compound & symmetry & system & method & HSE06 donor charge transition level below the conduction band minimum [eV] & HSE06-calculated depth of the deepest anion vacancy defect level, measured from the nearer of the VBM and CBM [eV] \\
\hline
TlSr$_2$TaO$_6$ & P2$_1$/c & O vacancy defect & the study of a defect in HSE06 (with r2SCAN's lattice and size correction) & 1.58 & 1.58 \\